{"compound": "Mn3Al2B2", "space_group": "Cmmm, orthorhombic", "system": "neutral Mn vacancy (6-fold site), calculated in a cell of 35 atoms", "method": "DFT (PBEsol)", "electronic density of states near the Fermi level (within about 0.4 eV) [states/eV per atom]": 0.595, "near-E_F spin polarization [%]": -29.42, "total magnetic moment per cell [μB]": 7.436, "highest spin magnetic moment among all atomic sites [μB]": 2.001}
{"compound": "Hf3CoNi2Al3", "space_group": "P-62m", "method": "DFT (PBEsol)", "electronic density of states near the Fermi level (within about 0.4 eV) [states/eV per atom]": 0.644, "maximum phonon frequency at Γ (simulation cell) [cm^-1]": 340.6}
{"compound": "IrRhNi2", "space_group": "I-4m2, tetragonal", "system": "Pd incorporated on the Ir sublattice, on 1 of 9 sublattice sites", "method": "DFT (PBEsol)", "electronic density of states near the Fermi level (within about 0.4 eV) [states/eV per atom]": 1.390}
{"compound": "TaWS2Se2", "system": "sheet", "method": "DFT-LDA", "electronic density of states near the Fermi level (within about 0.4 eV) [states/eV per atom]": 0.478}